Ru2Al3 [I4/mmm], Mg migration by the vacancy mechanism, on Ru's site, paired with a vacancy of Ru by RPBE on r2SCAN geometries (remark: the same calculation in r2SCAN missed its lab check; an upper bound) -> Ea for diffusion at constant cv 2.60 eV
Ni3Si [Pm-3m], Na migration by the vacancy mechanism, on Ni's site, paired with a vacancy of Ni by PBEsol on r2SCAN geometries (remark: the same calculation in r2SCAN missed its lab check; an upper bound) -> Ea for diffusion at constant cv 0.82 eV
VN [P6̄m2], vacancy-mediated migration of beryllium, on the N sublattice, in a pair with one N vacancy by optB86b-vdW on r2SCAN geometries (remark: the same calculation in r2SCAN missed its lab check; a structure wasn't relaxed in its final electronic state) -> Ea for diffusion at constant cv 2.00 eV
MoP [P6̄m2], vacancy-mediated migration of iridium, on the P sublattice, in a pair with one P vacancy by optB86b-vdW on r2SCAN geometries (remark: the same calculation in r2SCAN missed its lab check; an upper bound) -> Ea for diffusion at constant cv 1.41 eV
RuSi [Pm-3m], La migration by the vacancy mechanism, on Si's site, paired with a vacancy of Si by PBEsol on r2SCAN geometries (remark: the same calculation in r2SCAN missed its lab check) -> Ea for diffusion at constant cv 1.58 eV